{"compound": "Cu replacing Co at the coincidence heterointerface of CoSi(001) in the B20 structure and the Ti-terminated (111) face of TiN", "system": "substituting for Co 1.9 Å from the interface plane, one solute atom per 1.15 nm², matched at 6:15 surface cells, rotated by 0°, TiN strained by 1.5% and -2.4%", "method": "DFT (r2SCAN)", "remark": "not checked against measurements; an idealized interface, with no sites tried inside the TiN; the host has moments that may be an artifact; the interface was relaxed in a higher electronic state", "energy change on moving the solute from a substitutional site in bulk CoSi to the segregation site [eV]": -0.38}